Simulation summary

Calculations on tin replacing germanium or silicon at the interface of PtSi(110) on Si₀.₅Ge₀.₅(111) (1.25×10¹⁴ cm⁻²) with DFT (r2SCAN) (remark: the Fermi level reaches a band edge; an idealized interface; this method failed its lab check) yield an n-SBH shift relative to the undoped interface of 0.00 eV. Calculations on P in place of As at the interface of Pd(001) on GaAs(001) (1.56×10¹⁴ per cm²) with hybrid DFT (HSE06) (remark: a coarse k-mesh; an idealized interface; the same calculation in r2SCAN failed its lab check on Si and Ge) yield an n-SBH shift relative to the undoped interface of 0.00 eV. Calculations on substitutional Si on the Ga site at the NiAl(001)/GaAs(001) interface (1.56×10¹⁴ cm⁻²) with hybrid DFT (HSE06) (remark: a coarse k-mesh; a lone dopant may differ; an idealized interface; the same calculation in r2SCAN failed its lab check on Si and Ge) yield an n-SBH shift relative to the undoped interface of -0.45 eV. With hybrid DFT (HSE06), we obtain for Pt_Er at the Er₃Si₅(11-21)/Si(001) interface (1.69×10¹⁴ cm⁻²) (remark: another sort of site lies lower; a coarse k-mesh; an idealized interface; the same calculation in r2SCAN failed its lab check) an n-SBH shift relative to the undoped interface of 0.08 eV. Calculations on Ga_Si at the C54-TiSi₂(010)/Si(001) interface (1.35×10¹⁴ cm⁻²) with DFT (r2SCAN) (remark: an idealized interface; this method failed its lab check) yield an n-SBH shift relative to the undoped interface of 0.03 eV. Calculations on interstitially incorporated H at the TiSi₂(311)/Si(111) interface, TiSi₂ in the C54 phase (1.3×10¹⁴ cm⁻²) with DFT (r2SCAN) (remark: an idealized interface; this method failed its lab check) yield an n-SBH shift relative to the undoped interface of -0.03 eV. Calculations on interfacial aluminum impurity on silicon lattice sites, TiSi(010) on Si(110) (0.8×10¹⁴ cm⁻²) with DFT (r2SCAN) (remark: an idealized interface; this method failed its lab check) yield an n-SBH shift relative to the undoped interface of 0.07 eV. Calculations on Te in place of As at the interface of Pt(001) on GaAs(001) (0.78×10¹⁴ per cm²) with DFT (r2SCAN) (remark: an idealized interface; this method failed its lab check on Si and Ge) yield an n-SBH shift relative to the undoped interface of 0.06 eV.